- the aqueous cleavage of the Si-Si bond of SiH(SiH3)2-SiH3 (a cluster model of silicon) by F⁻, 4 further explicit waters, etchant at 1 mol/L, associative path: ωB97M-V/SMD//B3LYP-D4 (remark: this method missed its lab check) Gibbs free energy of activation ΔG‡ at 25 °C for the greatest climb from the reactants or any previously reached minimum 105.6 kJ mol⁻¹, decadic logarithm of the Eyring–Polanyi rate per bond in s⁻¹ at 25 °C with etchant at 1 mol dm⁻³ -5.7, dilute-limit log k at 25 °C (k = second-order Eyring rate constant per bond in M⁻¹ s⁻¹) -5.7
- single H atom adsorbed on monolayer MoTe₂: r²SCAN+rVV10 (remark: this method missed its lab check on barriers; the program warned about an electronic state; may depend on the cell and k-mesh) E_d (hopping, easiest direction) 1.051 eV
- OH⁻ attack in water that cleaves the Ge–O bond of Ge(OH)₃-OSiH₃ (a molecular model of SiGe oxide), 6 additional explicit water molecules, 1 M etchant, associative mechanism: ωB97M-V/SMD//B3LYP-D4 (remark: this method missed its lab check) E_el(reactant complex) − E_el(separated reactants) -88.7 kJ mol⁻¹, electronic energy ΔE of the first TS (formation of the germanium-oxygen bond) with the isolated reactants as zero -66.6 kJ mol⁻¹, ΔE_elec of the first intermediate (adduct) vs. separated reactants -69.8 kJ mol⁻¹, TS2 electronic energy (H transfer, vs. free reactants) -69.7 kJ mol⁻¹, relative electronic energy of the second intermediate (adduct, separated reactants set to zero) -114.5 kJ mol⁻¹, electronic energy ΔE of the third TS (rupture of the Ge–O bond) measured from the isolated reactants -75.9 kJ mol⁻¹
- Mo(110), with half a layer of O in threefold hollows (2×1), C atom (in C9H21O3Ti; bonded to H, O and 2 C; one of 3 alike) of reacted Ti(OiPr)4 (split into C9H21O3Ti (on Mo and O) and C3H7O (on Mo)), coverage 0.55 per nm²: r²SCAN ΔSCF on r²SCAN+rVV10 geometries (remark: its lab check passed, but had no case like this; other products may be lower) C 1s BE (vs. E_F, one-point calibration to experiment) 286.07 eV